r²SCAN+rVV10 predicts that single Ni atom on S-deficient freestanding monolayer 1T-PtS2, one S atom removed from the top surface (adatom arriving from the upper side, at its relaxed position) has a net Bader charge of Ni of 0.38 e, a m_Hirshfeld(Ni) of 0.00 μ_B, a total magnetisation of 0 μ_B and a shortest Ni-Pt distance of 2.39 Å.
DFT (r2SCAN) gives Ni migration by the interstitial mechanism in TiTaN2 (space group I41/amd) (an ordered alloy) a QTAIM charge of Ni in the ground-state configuration of 0.27 e, a magnetic moment of Ni in the lowest-energy state of 0.0 μ_B, a relaxation volume Ω_rel of the lowest-energy state of 16.5 Å^3, a closest Ni-N contact in the lowest-energy structure of 1.88 Å, a closest Ni-Ti contact in the lowest-energy structure of 2.16 Å and a closest Ni-Ta contact in the lowest-energy structure of 2.35 Å.
DFT (r2SCAN) gives Ni on Os's site at the I2 stacking fault on (0001) in Os (space group P63/mmc) a Q_Bader(Ni), site nearest the fault plane of 0.15 e, a nearest-neighbor distance of Ni on the site nearest the fault plane of 2.667 Å, a Q_Bader(Ni), far from the fault of 0.14 e, a shortest interatomic distance to Ni at a site far from the fault of 2.667 Å and a relaxation volume far from the fault of -2.6 Å^3.
r²SCAN on r²SCAN+rVV10 geometries gives a surface Ni atom (bonded to 4 Si, and to Cl and Mo of the adsorbate; 0.4 Å above the adsorbate-free surface's top heavy atom) beside intact adsorbed MoO2Cl2 on clean NiSi(010) slab (Miller indices referred to the Pnma cell with b shortest) (adsorbate coverage of 0.89 per nm²) (remark: the thin slab distorts; the surface is metastable, as it has a lower form) a Bader effective charge of nickel in the ground state of -0.40 e and a Bader charge of Ni with the core hole (hole charge included) of -0.01 e.
DFT (r2SCAN) predicts that Ni on Cu's site in Cu (space group Fm-3m) has a Ni Bader charge of -0.07 e, a magnetic moment on the Ni atom of 0.0 μ_B, a trace of the relaxation volume tensor of -1.3 Å^3 and a minimum Ni-Cu distance of 2.52 Å.
DFT (r2SCAN) gives Ni interstitial in a-Si3N4 (for q = 0, averaged over cells with only the lowest-energy site of each counted) (remark: a learned potential made the glass; the guest binds to a flaw of the glass in some cells) a net Bader charge of Ni of 0.23 e and a total magnetisation of 0.5 μ_B.
DFT (r2SCAN) predicts that Ni migration by the vacancy mechanism in ZrB2 (space group P6/mmm) (on Zr's site, paired with a vacancy of Zr) has a Bader atomic charge of nickel in the transition-state configuration of 0.00 e, a transition-state nickel magnetic moment of 0.0 μ_B, a defect relaxation volume in the saddle-point configuration of -1.6 Å^3, a minimum Ni-B distance at the transition state of 2.14 Å and a minimum Ni-Zr distance at the transition state of 2.63 Å.
r²SCAN+rVV10 predicts that single Ni atom on S-deficient freestanding monolayer 1T-SnS2, one S atom removed from the top surface (adatom arriving from the upper side, at its relaxed position) has a net Bader charge of Ni of 0.26 e, a m_Hirshfeld(Ni) of 0.00 μ_B, a total magnetisation of 0 μ_B, a shortest Ni-S distance of 2.07 Å and a shortest Ni-Sn distance of 2.37 Å.
r²SCAN+rVV10 predicts that one Ni atom on free-standing monolayer 1H-MoSe2 with a vacancy of one Mo and all its six Se neighbours (where it lands) has a net Bader charge of Ni of -0.12 e, a m_Hirshfeld(Ni) of 0.42 μ_B, a total magnetisation of 2 μ_B, a shortest Ni-Se distance of 2.25 Å and a shortest Ni-Mo distance of 2.35 Å.
r²SCAN on r²SCAN+rVV10 geometries predicts that a surface Ni atom (bonded to 6 Al and 4 Ni, and to C of the adsorbate; 0.1 Å above the adsorbate-free surface's top heavy atom) beside intact adsorbed Co(CO)3(NO) on bare NiAl(110) (coverage 1.08 per nm²) has a Bader effective charge of nickel in the ground state of -1.11 e and a Bader charge of Ni with the core hole (hole charge included) of -0.49 e.
r²SCAN+rVV10 predicts that one Ni atom on free-standing pristine monolayer 1H-MoS2, at 4% biaxial tension (as adsorbed) has a net Bader charge of Ni of 0.42 e, a m_Hirshfeld(Ni) of 0.00 μ_B, a total magnetisation of 0 μ_B, a shortest Ni-S distance of 2.13 Å and a shortest Ni-Mo distance of 2.48 Å.
DFT (r2SCAN) predicts that Ni replacing W at the coherent twin interface with (112) twin plane in W (space group No. 229) has a Q_Bader(Ni), site nearest the fault plane of -0.33 e, a nearest-neighbor distance of Ni on the site nearest the fault plane of 2.704 Å, a Q_Bader(Ni), far from the fault of -0.32 e, a shortest interatomic distance to Ni at a site far from the fault of 2.737 Å and a relaxation volume far from the fault of -3.9 Å^3.
r²SCAN+rVV10 predicts that one Ni atom on suspended single-layer 1H-WS2 containing one W vacancy (as adsorbed) has a net Bader charge of Ni of 0.58 e, a m_Hirshfeld(Ni) of 0.00 μ_B, a total magnetisation of 0 μ_B, a shortest Ni-S distance of 2.21 Å and a shortest Ni-W distance of 2.77 Å.
DFT (r2SCAN) predicts that nickel at the titanium position (Ni_Ti) in TiSi2 (space group No. 70) has a Ni Bader charge of -0.16 e, a magnetic moment on the Ni atom of 0.0 μ_B, a trace of the relaxation volume tensor of -5.2 Å^3, a minimum Ni-Si distance of 2.50 Å and a minimum Ni-Ti distance of 3.21 Å.
DFT (r2SCAN) predicts that nickel at the carbon position (Ni_C) in Ta2C (space group No. 164) has a Ni Bader charge of -1.44 e, a magnetic moment on the Ni atom of 0.0 μ_B, a trace of the relaxation volume tensor of 9.1 Å^3 and a minimum Ni-Ta distance of 2.33 Å.
DFT (r2SCAN) predicts that nickel diffusion by exchange with a vacancy in TaC (space group No. 225) (Ta-site substitutional–vacancy pair, vacancy also on the Ta site) has a Bader atomic charge of nickel in the transition-state configuration of 0.35 e, a transition-state nickel magnetic moment of 0.0 μ_B, a defect relaxation volume in the saddle-point configuration of 3.8 Å^3 and a minimum Ni-C distance at the transition state of 1.90 Å.
r²SCAN+rVV10 gives Ni single atom + V_Se(top) in free-standing 1H-WSe2 monolayer (adatom arriving from the upper side, at its relaxed position) a net Bader charge of Ni of -0.12 e, a m_Hirshfeld(Ni) of 0.00 μ_B, a total magnetisation of 0 μ_B and a shortest Ni-W distance of 2.47 Å.
r²SCAN+rVV10 gives one Ni atom on free-standing pristine monolayer 1T-HfSe2 (where it lands) a net Bader charge of Ni of 0.03 e, a m_Hirshfeld(Ni) of 0.00 μ_B, a total magnetisation of 0 μ_B, a shortest Ni-Se distance of 2.27 Å and a shortest Ni-Hf distance of 2.73 Å.
DFT (r2SCAN) predicts that Ni replacing Mo at the coherent twin interface with (112) twin plane in Mo (space group No. 229) has a Q_Bader(Ni), site nearest the fault plane of -0.48 e, a nearest-neighbor distance of Ni on the site nearest the fault plane of 2.718 Å, a Q_Bader(Ni), far from the fault of -0.45 e, a shortest interatomic distance to Ni at a site far from the fault of 2.728 Å and a relaxation volume far from the fault of -4.1 Å^3.
r²SCAN+rVV10 gives one Ni atom on a free-standing InSe monolayer missing one Se atom from its upper face (initial adsorption site, atom arriving from below) a net Bader charge of Ni of 0.06 e, a m_Hirshfeld(Ni) of 0.00 μ_B, a total magnetisation of 0 μ_B, a shortest Ni-Se distance of 2.38 Å and a shortest Ni-In distance of 2.55 Å.